DFT results

r²SCAN+rVV10 run on LaFeC2 (space group Cc, no. 9) (remark: doubtful: it includes the strain energy of another functional's geometry) finished: formation energy from the elements = -0.25 eV/atom
DFT-LDA run on PuSi (space group Pnma, no. 62) (remark: doubtful: it includes the strain energy of another functional's geometry) finished: formation energy from the elements = -0.41 eV/atom